TiPt2S5Se (P3m1), ε_biax = +2% in the (0001) plane | r2SCAN+D3(BJ) | volume 19.6 Å³/atom
Ag3Cu5 (P2/m), +1.5% biaxial strain in the (001) plane | EAM (force field) | volume 14.3 Å³/atom